DFT results

DFT-r2SCAN predicts that Ti2MoFe5B2 (space group #127) has a reflectivity at 450 nm of 62 %, a reflectivity at 550 nm of 63 %, a reflectivity at 633 nm of 62 % and a reflectivity at 650 nm of 61 %.
r²SCAN+U gives Cs2RbUCl6 (space group #59) a net magnetic moment μ of 0.30 μ_B/atom.